Calculations on the band of the O-H stretch of OH bonded to Ga and Si (one mode per cell) at the reacting site after the step Ga-O-H* + HfCl4 → Ga-O-HfCl3* + HCl (earlier: GaMe3 binds at O-H and loses Me as CH4, then H2O replaces the grafted group's Me with OH, releasing CH4 (twice)) on α-cristobalite SiO2(101) surface with 4.9 single silanol groups per nm² (1.6 nm² per periodic cell) with rev-vdW-DF2 (remark: the product may have lower forms) yield a ⟨d⟩ of the stretching bonds of 0.978 Å.
With r2SCAN, we obtain for InGaZnO4:Te (R3m, 11.1% substitution on the Ga site, [Te] = 1.4×10²¹ cm⁻³) (crystal with separate Ga and Zn layers, neutral dopants in a periodic supercell, undoped r2SCAN lattice parameters, C_s site symmetry, without SOC) (remark: not checked against measurements; another form is close in energy, and other methods may prefer it; one dopant per cell can't show mixed charge states) a host-band free-carrier density normalised to the dopant density of 0.00.
With LDA on r2SCAN+rVV10 geometries, we obtain for a self-supporting (100)-cut sheet of orthorhombic HfO2 (polar space group Pmn2_1, No. 31) made up of 8 layers of cations (Miller indices referred to a 3.4 × 5.1 × 3.8 Å cell, 2 H2O adsorbed per 39 Å² surface cell on each side) (remark: not checked against measurements; sensitive to the arrangement of H) an unsigned vacuum potential jump ΔV_vac between opposite faces of 0.01 eV.
Calculations on tetragonal (P42/nmc) HfO2 with Sr on 6.25% of the cation sites and Mo on 6.25% of the cation sites (stress-free, one quasi-random Hf28Sr2Mo2O64 cell) with HSE06 (remark: the same calculation in r2SCAN+rVV10 missed its lab check; the tetragonal cell is distorted, and is tetragonal only on average) yield an ε_r^S (static, mean) of 30.8, a smallest principal component of the clamped static dielectric tensor of 23.7, an intermediate principal component of the static permittivity tensor (clamped) of 31.0 and a largest principal low-frequency dielectric constant, clamped (fixed strain) of 37.7.
Calculations on the band of the antisymmetric B-F stretch of F bonded to B (one mode per cell) at the reacting site before the step F* + BF2* → BF3 (earlier: BF3 dissociates at its bond to F) on clean Rh(111) (1.0 nm² per periodic cell) with rev-vdW-DF2 (remark: not checked against measurements) yield an infrared intensity per cell for polarization perpendicular to the surface of 2.7 km/mol.
Calculations on an extra Pd atom in amorphous TaC (relaxed from the largest voids, mean over sites) with r2SCAN (remark: a learned potential made the glass) yield a Bader charge of Pd at the saddle point of the lowest-barrier hop of -0.31 e, an atomic volume of Pd from Bader analysis, saddle point of the easiest hop of 17.2 Å3, a Pd magmom at the transition state of the easiest hop of 0 μ_B and a nearest-neighbor distance of Pd at the saddle point of the lowest-barrier hop of 2.15 Å.
Calculations on the etch step (*O)Si(OH)3 + H2O(g) → *OH + Si(OH)4(g) (H2O breaking the last Si-O back bond, with a neighbouring group of the surface as the proton's relay; once the site has reacted with 2 H2O) on a-Si2N2O with coverages of 1.7 nm⁻² for NH2, 3.4 nm⁻² for OH and 3.4 nm⁻² for NH (Si site with initial Si-O bond lengths of 1.62, 1.62, 1.63 and 1.63 Å, cleavage of the 1.62 Å bond, 1.18 nm² surface cell) with HSE06-D3(BJ)//r2SCAN+rVV10 (remark: not checked against measurements; one patch of a glass that a learned potential made; one site of one small amorphous model; the surface is metastable, as it has a lower form) yield a reactant adsorption energy (negative if bound) of -0.48 eV and a ΔE_rxn (separated reactants → separated products, best site found) of 0.92 eV.
With ωB97M-V/SMD//B3LYP-D4, we obtain for the first transition state in the aqueous cleavage of the Si-O bond of Si(OSiH3)2(CH3)-OSiH3 (a cluster model of a low-k organosilicate) by water (helped by acetic acid) (3 further explicit waters, etchant at 1 mol/L, associative path; at this point: Si-O forms) a WBI of the Si–O bond to the leaving group of 0.60, a q_IAO(central Si) of 1.77 e, an IAO charge on the leaving O of -1.02 e and a WBI(Si–O, forming) of 0.25.
With r2SCAN, we obtain for Si dangling bond back-bonded to two Si and one O near the HfO2/Si(001) interface (0.4 Å into the Si from interface 1, the upper (001) face of Si against HfO2, total charge 0, reaction: Si-H + H2O → Si-OH + H2) (remark: one path at one site in one model; the reactants have a lower arrangement; the start differs between HSE06 and r2SCAN; not checked against measurements) an E_FS − E_IS of -1.10 eV.
With r2SCAN+rVV10, we obtain for the P_Bi defect in rhombohedral bismuth(III) selenide a shortest P–Se separation, defect charge 0 of 2.35 Å and an off-center distance of the P dopant, charge state 0 of 0.26 Å.
With ωB97X-D3(BJ), we obtain for the reactant complex of the gas-phase abstraction Ti(CH3)Cl3 + Cl → Ti(CH2)Cl3 + HCl (doublet) a C–H distance (bond broken in the reaction) of 1.10 Å, a Mayer bond order (MBO) of the C–H bond cleaved during the reaction of 0.90, a chlorine–hydrogen distance for the bond that the reaction forms of 3.57 Å and a MBO of the Cl–H bond that forms in the reaction of 0.00.
With ωB97M-V/SMD//B3LYP-D4, we obtain for the first saddle point on the aqueous pathway for Si-Si bond cleavage in SiF3-Si(OH)3 (Si cluster model) by OH⁻ (3 further explicit waters, etchant at 1 mol/L, associative path; at this point: Si-O forms and 2 H transfers) a Wiberg bond index of the Si–Si bond to the leaving group of 0.80, a q_IAO(central Si) of 1.52 e, an IAO charge on the leaving Si of 1.44 e and a WBI(Si–O, forming) of 0.42.
Calculations on an O atom (bonded to 1 Ga and 2 Zn at 1.79 to 1.94 Å) in amorphous In-Ga-Zn oxide (In:Ga:Zn = 2:1:3) (defect-free, quenched sample 4) with r2SCAN (remark: such values missed their lab check; a learned potential made the glass) yield a ¹⁷O C_Q of 4.57 MHz and an asymmetry parameter η of the electric field gradient tensor of 0.44.
Calculations on As on Ga's site in beta-Ga2O3 in C2/m (on the Ga site with 4 O neighbours at a mean 1.84 Å, net spin 0 μB at charge +2 and 1 μB at charge +1) with DD-r2SCAN (remark: one charge is never the lowest (negative U); from an extrapolated curve; such barriers missed their lab check, and real ones can be far lower) yield a classical activation energy for electron capture at charge +2, from the CC diagram of 0.14 eV and an activation barrier for capture of an electron at charge +2, Marcus model of 0.13 eV.
With rev-vdW-DF2, we obtain for the reaction SiH4* → SiH3* + H* on Si-terminated CoSi2(111) precovered with 0.7 iPr-dad per nm² (1.49 nm² cell, iPr-dad: 1,4-diisopropyl-1,4-diazabutadiene) (remark: DFT didn't follow the whole path) a d(Si–H) at the transition state for the bond being cleaved of 1.53 Å, an absolute value of the transition-state imaginary frequency, frozen slab of 124 cm^-1, a net adsorbate charge at the transition state from Bader analysis of -0.01 e and a ZPE correction to E_a,fwd of -0.03 eV.
Calculations on the surface reaction CH3OH_ads → CH3_ads + OH_ads on Mo(321) with an I precoverage of 6.3 × 10¹⁴ atoms/cm² (slab cell with a surface area of 1.11 nm²) with optB88-vdW//rev-vdW-DF2 (remark: not checked against measurements) yield a reaction energy for separately adsorbed reactants and products of -1.29 eV.
With LC-ωPBE-D3(BJ)/SMD//B3LYP-D4, we obtain for water attack that cleaves the Ti–N bond of the oxidized titanium nitride surface model TiF3-NHTi(OH)3 in an aqueous medium (+3 explicit H2O, pure H2O, hydrolysis) (remark: this method missed its lab check; includes the metal's uptake of water; the metal may hold too few waters; forms with a further bridge, which can be much lower, were left out) a ΔG of the reactant complex vs. separated reactants (25 °C) of -80.0 kJ mol⁻¹, a free energy change from the separate reactants to the Ti-N bond-breaking transition state at 25 °C of -47.1 kJ mol⁻¹ and a relative Gibbs energy of the post-reaction complex (25 °C, separated reactants as zero) of -142.3 kJ mol⁻¹.
With rev-vdW-DF2, we obtain for a HfS2/CuInP2Se6 heterostructure (monolayer on polar monolayer) (HfS2 on the polar layer's Cu-bearing face, √3×√3 on 1×1 cells twisted by 30°, polar layer strained to fit with its dipole pointing at the interface) (remark: not checked against measurements; rough, as the gap is nearly or fully closed) a VBM relative to the vacuum level above of -5.478 eV and a CBM energy referenced to the top-surface vacuum level of -5.345 eV.
Calculations on gaseous GaH2(PH3) (name: dihydrido(phosphine)gallium) with binary-encounter-Bethe (BEB) theory on G0W0 levels//ωB97X-D3(BJ) (remark: not checked against measurements) yield a total electron impact ionisation cross-section at 50 eV of 9.58 Å², a total electron impact ionisation cross-section at 70 eV of 9.64 Å², a total electron impact ionisation cross-section at 100 eV of 9.04 Å², a total electron impact ionisation cross-section at 200 eV of 6.96 Å², a total electron impact ionisation cross-section at 500 eV of 4.15 Å² and a total electron impact ionisation cross-section at 1000 eV of 2.58 Å².
Calculations on ZrO2 with the tetragonal P42/nmc structure (epitaxially strained to the (011) plane of the polar phase at +2% biaxial strain, in its own lowest-energy orientation) with r2SCAN+rVV10 (remark: not checked against measurements) yield a computed band gap of 4.64 eV.
Calculations on Na on Al's site in wurtzite AlN in P63mc with DD-RSH-CAM (remark: a further charge may be stable) yield a highest thermodynamically stable charge state of 1 e and a lowest stable defect charge state of -2 e.
Calculations on the band of the Si-H stretch of SiH2 bonded to C and Ge (2 modes per cell) at the reacting site after the step SiH3CH3(g) → SiH2CH3* + H* (at the two atoms of one dimer (bare Ge and bare Ge)) on germanium (001) (clean, 2x1 reconstruction) (2.6 nm² per periodic cell) with rev-vdW-DF2 (remark: the product may have lower forms) yield a ⟨d⟩ of the stretching bonds of 1.500 Å.
With r2SCAN, we obtain for an In atom (bonded to 5 O; to 6 O without the defect; 3.58 Å from the defect) at interstitial H (charge +1; as a hydroxyl; nearest metals Ga at 2.4 Å, Ga at 2.4 Å, Ga at 2.7 Å, In at 3.1 Å and Ga at 3.1 Å) in amorphous multicomponent oxide with In, Ga and Zn cations in a mole ratio of 1:4:1 (remark: such values missed their lab check, which had only other elements; a learned potential made the glass) a ¹¹⁵In quadrupole coupling C_Q (eQV_zz/h) of 186 MHz and an asymmetry parameter η of the electric field gradient tensor of 0.87.
Calculations on HF-exposed β-Si3N4(0001) with 6.0 NH2/nm² and 6.0 NH/nm², after 0.7 HF/nm² had adsorbed (1.50 nm² slab cell) with r2SCAN+rVV10 (remark: from a provisional projection) yield an average Si-N back-bond ICOHP before surface modification (bonds that stay intact, surface Si that receives 1 added F) of -8.21 eV and a final-state average ICOHP of the unbroken back bonds to N of surface Si atoms having 1 added F neighbours of -8.56 eV.
With harmonic transition-state theory on rev-vdW-DF2, we obtain for the reaction WH2Cp2* + H* → WH2(Cp)* + CpH* on W(110) (remark: this method missed its lab check on barriers; the saddle is only one stage's, and another may be higher; the barrier may be far too high, as the path may not begin at the reactant's lowest pose; DFT didn't follow the whole path) a log10 of the reverse rate constant in s⁻¹ at 300 °C, per site at unit coverages of 3.1.
With harmonic transition-state theory on optB88-vdW//rev-vdW-DF2, we obtain for SiBr2I* dissociation into SiBrI* + Br* on ScSi(010) (Sc/Si termination, c < a < b setting) (remark: the same calculation in rev-vdW-DF2 missed its lab check on barriers; further bonds break past the saddle) a log10 k_fwd (s⁻¹) at 200 °C of 12.0, a log10 k_fwd (s⁻¹) at 300 °C of 12.1, a log10 k_fwd (s⁻¹) at 400 °C of 12.2 and a log10 of the reverse rate constant in s⁻¹ at 300 °C, per site at unit coverages of 3.1.
With r2SCAN on PBEsol geometries, we obtain for amorphous Rh65Ta35 (a-Rh65Ta35) (quenched from the melt) (remark: a learned potential made the glass) a D(E_F) of 0.63 states/(eV atom).
Calculations on Cl interface diffusion at the Mo(110) ∥ Ru(0001) CSL interface (surface cell ratio 15:16, misorientation 24.7°, Ru strain ε1 = 3%, ε2 = 0.9%) with r2SCAN (remark: this method missed its lab check; an idealized interface) yield a relative stability of substitutional Cl (energy above the lowest-energy Cl state there) of 0.00 eV, a substitutional chlorine–molybdenum vacancy pair energy relative to the most stable chlorine state there of 1.22 eV and a relative energy of the Cl interstitial or interstitialcy, referenced to the most stable Cl state there of 1.60 eV.
Calculations on an intermediate in the gas-phase exchange of ligands between IrCl(CO)3 and AlI3 to give IrI(CO)3 and AlClI2 (singlet state, off-pathway, with both old and new bonds present) with ωB97M-V//ωB97X-D3(BJ) (remark: not checked against measurements) yield a relative enthalpy at 298 K (vs. separated reactants) of -105.9 kJ mol⁻¹.
With PBEsol on HSE06 geometries, we obtain for Ga on Si's site next to Ga on Si's site in zinc-blende SiGe in F-43m (an ordered alloy, charge -1, spin 1/2, about C2v symmetry) (remark: the cell is far too small for this state) a net unpaired spin on all gallium atoms combined of 0.07 electrons, a net unpaired spin on all germanium atoms combined of 0.53 electrons and a net unpaired spin on all silicon atoms combined of 0.40 electrons.
Calculations on an O atom (bonded to 1 In and 2 Ga at 1.83 to 2.00 Å) in amorphous In-Ga-Zn oxide (In:Ga:Zn = 2:3:1) (defect-free, quenched sample 4) with HSE06 on r2SCAN geometries (remark: such values missed their lab check; a learned potential made the glass) yield a ¹⁷O C_Q of 6.33 MHz.
With transition-state theory on rev-vdW-DF2//r2SCAN+rVV10, we obtain for the etch step (*Si)SiF3 + Cl(g) → *Si• + SiClF3(g) (Cl• breaking the last Si-Si back bond; once the site has reacted with 2 F2) on Si(111), with one F on each top Si atom (1.15 nm² cell) (remark: r2SCAN+rVV10 missed its lab check on barriers; an adsorbed atom starts beneath the surface; semilocal DFT tends to lower or remove radicals' barriers) a log10 of the first-order rate constant in s⁻¹ for reaction of the adsorbed reactant at 25 °C of 11.3 and a log10 of the first-order rate constant in s⁻¹ for reaction of the adsorbed reactant at 250 °C of 11.6.